Calculated properties

## hexagonal aluminum nitride (11-20) contacted by L12 VRh3(110)
r2SCAN+rVV10 with HSE06 band edges results
remark: this method failed a lab check: a barrier's change between two metals on one substrate
n-type barrier height: 2.77 eV
p-type barrier height: 2.87 eV

## titanium/cadmium selenide (0001)
r2SCAN with HSE06 band edges results
remark: this method failed a lab check: a barrier's change between two contacts on one III–V crystal; this method failed a lab check: a barrier's change between two nitrides or other such compounds on Si or Ge
n-type barrier height: -0.520 eV
p-type barrier height: 1.93 eV

## hexagonal indium nitride (10-10) contacted by fcc gold(100), lattice match 2
r2SCAN+rVV10 with HSE06 band edges results
remark: this method failed a lab check: a barrier's change between two metals on one substrate
n-type barrier height: -0.372 eV
p-type barrier height: 1.06 eV

## tetragonal zinc fluoride (110) contacted by rutile ruthenium dioxide (100), lattice match 3
r2SCAN+rVV10 with HSE06 band edges results
remark: this method failed a lab check: a barrier's change between two metals on one substrate
n-type barrier height: 2.38 eV
p-type barrier height: 3.77 eV

## cubic sodium bromide (100) contacted by cubic titanium nitride (100)
r2SCAN+rVV10 with HSE06 band edges results
remark: this method failed a lab check: a barrier's change between two metals on one substrate
n-type barrier height: 0.546 eV
p-type barrier height: 4.79 eV

## ErSi on ZnS(110)
r2SCAN with HSE06 band edges results
remark: this method failed a lab check: a barrier's change between two contacts on one III–V crystal; this method failed a lab check: a barrier's change between two nitrides or other such compounds on Si or Ge; 4f levels left out
n-type barrier height: 1.60 eV
p-type barrier height: 1.76 eV

## I4/mmm TiAl3(101) on P21/c ZrO2(11-1)
r2SCAN+rVV10 with HSE06 band edges results
remark: this method failed a lab check: a barrier's change between two metals on one substrate
n-type barrier height: 1.14 eV
p-type barrier height: 4.06 eV

## lanthanum/gallium phosphide (110)
r2SCAN with HSE06 band edges results
remark: this method failed a lab check: a barrier's change between two contacts on one III–V crystal; this method failed a lab check: a barrier's change between two nitrides or other such compounds on Si or Ge
n-type barrier height: 0.986 eV
p-type barrier height: 1.25 eV

## cubic gallium phosphide (100) contacted by tetragonal copper dialuminide (211)
r2SCAN+rVV10 with HSE06 band edges results
remark: this method failed a lab check: a barrier's change between two metals on one substrate
n-type barrier height: 1.53 eV
p-type barrier height: 0.686 eV

## a-Al0.5La0.5O0.91N0.39 on top of 4H-SiC
r2SCAN with hybrid band edges results
remark: a learned potential made the glass; this method failed a lab check: barrier for electrons
conduction band offset of the insulator with respect to the semiconductor: 0.437 eV

## titanium monosilicide/SiGe(110)
r2SCAN with HSE06 band edges results
n-type barrier height: 0.633 eV
p-type barrier height: 0.401 eV

## titanium(0001) deposited on Hf-terminated strontium hafnate (101)
r2SCAN+rVV10 with HSE06 band edges results
n-type barrier height: 1.43 eV

## gold/cadmium selenide (10-10)
r2SCAN with HSE06 band edges results
remark: this method failed a lab check: a barrier's change between two contacts on one III–V crystal; this method failed a lab check: a barrier's change between two nitrides or other such compounds on Si or Ge
n-type barrier height: 0.412 eV
p-type barrier height: 1.00 eV
experimental value: Au on CdSe: Schottky barrier for electrons 0.49 eV (300 K, n-type)

## cubic strontium sulfide (100) contacted by L21 Co2MnSn(100)
r2SCAN+rVV10 with HSE06 band edges results
remark: this method failed a lab check: a barrier's change between two metals on one substrate
n-type barrier height: 0.571 eV
p-type barrier height: 2.85 eV

## Fm-3m DyH2(110) on Pnma YAlO3(100)
r2SCAN+rVV10 with HSE06 band edges results
remark: this method failed a lab check: a barrier's change between two metals on one substrate; 4f levels left out
n-type barrier height: 2.09 eV
p-type barrier height: 5.26 eV

## delafossite cuprous chromite (1-102) contacted by cubic titanium nitride (100)
r2SCAN+rVV10 with HSE06 band edges results
remark: this method failed a lab check: a barrier's change between two metals on one substrate
n-type barrier height: 0.903 eV
p-type barrier height: 2.36 eV

## YGe/silicon(111)
r2SCAN with HSE06 band edges results
n-type barrier height: 0.388 eV
p-type barrier height: 0.731 eV

## cubic indium antimonide (100) contacted by body-centered tetragonal indium(001)
r2SCAN+rVV10 with HSE06 band edges results
remark: this method failed a lab check: a barrier's change between two metals on one substrate
n-type barrier height: -0.0724 eV
p-type barrier height: 0.161 eV

## trigonal germanium dioxide (10-11) contacted by cubic vanadium dihydride (111)
r2SCAN+rVV10 with HSE06 band edges results
remark: this method failed a lab check: a barrier's change between two metals on one substrate
n-type barrier height: 1.52 eV
p-type barrier height: 3.91 eV

## hexagonal gallium nitride (0001)B contacted by hexagonal lanthanum(0001), lattice match 2
r2SCAN+rVV10 with HSE06 band edges results
remark: this method failed a lab check: a barrier's change between two metals on one substrate
n-type barrier height: 0.575 eV
p-type barrier height: 2.62 eV

## iridium(001) deposited on Hf-terminated strontium hafnate (101)
r2SCAN+rVV10 with HSE06 band edges results
n-type barrier height: 3.13 eV

## cubic boron arsenide (110) contacted by tetragonal titanium aluminide (101)
r2SCAN+rVV10 with HSE06 band edges results
remark: this method failed a lab check: a barrier's change between two metals on one substrate
n-type barrier height: 1.11 eV
p-type barrier height: 0.645 eV

## orthorhombic antimony trisulfide (100) contacted by hexagonal manganese arsenide (10-10)
r2SCAN+rVV10 with HSE06 band edges results
remark: this method failed a lab check: a barrier's change between two metals on one substrate
n-type barrier height: 0.389 eV
p-type barrier height: 1.40 eV

## trirutile magnesium tantalate (101) contacted by B2 HoRh(110)
r2SCAN+rVV10 with HSE06 band edges results
remark: this method failed a lab check: a barrier's change between two metals on one substrate; 4f levels left out
n-type barrier height: 0.327 eV
p-type barrier height: 4.12 eV

## Y3Si5/zinc sulfide (001)
r2SCAN with HSE06 band edges results
remark: this method failed a lab check: a barrier's change between two contacts on one III–V crystal; this method failed a lab check: a barrier's change between two nitrides or other such compounds on Si or Ge
n-type barrier height: 0.468 eV
p-type barrier height: 2.89 eV

## niobium/indium arsenide (110)
r2SCAN with HSE06 band edges results
remark: this method failed a lab check: a barrier's change between two contacts on one III–V crystal; this method failed a lab check: a barrier's change between two nitrides or other such compounds on Si or Ge
n-type barrier height: -0.275 eV
p-type barrier height: 0.524 eV

## monolayer HfS2 on Nb2CS2
r2SCAN+rVV10 with HSE06 band edges results
remark: this method failed a lab check: a barrier's change between two contacts, against spectra
n-type barrier height: 0.786 eV
p-type barrier height: 1.27 eV

## Na on BeTe(110)
r2SCAN with HSE06 band edges results
remark: this method failed a lab check: a barrier's change between two contacts on one III–V crystal; this method failed a lab check: a barrier's change between two nitrides or other such compounds on Si or Ge
n-type barrier height: 0.419 eV
p-type barrier height: 1.99 eV

## platinum(110)–monolayer MoSi2N4 interface
r2SCAN+rVV10 with HSE06 band edges results
remark: this method failed a lab check: a barrier's change between two contacts, against spectra
n-type barrier height: 0.442 eV
p-type barrier height: 1.93 eV

## rock-salt magnesium oxide (100) contacted by hexagonal Nb2AlC(0001)
r2SCAN+rVV10 with HSE06 band edges results
remark: this method failed a lab check: a barrier's change between two metals on one substrate
n-type barrier height: 2.68 eV
p-type barrier height: 4.01 eV

## hexagonal copper aluminum oxide (10-10) contacted by body-centered tetragonal indium(101)
r2SCAN+rVV10 with HSE06 band edges results
remark: this method failed a lab check: a barrier's change between two metals on one substrate
n-type barrier height: 1.10 eV
p-type barrier height: 2.40 eV

## cubic barium oxide (100) contacted by tetragonal yttrium disilicide (001)
r2SCAN+rVV10 with HSE06 band edges results
remark: this method failed a lab check: a barrier's change between two metals on one substrate
n-type barrier height: 0.0425 eV
p-type barrier height: 3.18 eV